Calculated properties

electron-induced loss of a singly charged hydrogen cation from gas-phase SnHI leaving neutral SnI and 2 free electrons by r2SCAN-D4//ωB97X-D3(BJ) (remark: not checked against measurements) => thermochemical reaction threshold ΔE(0 K) 16.01 eV
AlCl on Al/Sc-terminated Al3Sc(111) by detailed balance with unit sticking on r2SCAN+rVV10//rev-vdW-DF2 (remark: the same calculation in rev-vdW-DF2 missed its lab check on binding energies) => log10 of the desorption rate constant in s⁻¹ at 200 °C -10.4, log10 of the desorption rate constant in s⁻¹ at 300 °C -5.9, log10 of the desorption rate constant in s⁻¹ at 400 °C -2.7